Simulation summary

[r2SCAN+rVV10] Si(110), with one F on each top Si atom, etch step (*Si)(*SiF)SiF2 + HCl(g) → (*Si)SiClF2 + *SiHF (HCl breaking the Si-Si chain bond; once the site has reacted with 1 F2), 1.25 nm² cell: ZPE(TS) − ZPE(adsorbed reactant) = -0.05 eV, vibrational zero-point correction to the saddle-point energy relative to the infinitely separated reactants = -0.01 eV, zero-point energy correction to the adsorption energy prior to reaction = 0.04 eV, ΔZPE of reaction, from isolated reactants to product = 0.10 eV
[r2SCAN+rVV10] α-quartz SiO2(10-10) with 7.6 vicinal silanols per nm², reaction O-H* + Si2Cl6 → O-Si(SiCl3)Cl2* + HCl (first ligand exchange; SiCl3 = trichlorosilyl), 1.31 nm² cell: ΔE_ZPE for the forward barrier from the adsorbed state = -0.06 eV, ΔE_ZPE of the TS, referenced to infinitely separated reactants = -0.04 eV, ZPE correction to the pre-reaction adsorption energy = 0.01 eV, zero-point energy correction to the reaction energy (separated reactants to separated products) = -0.13 eV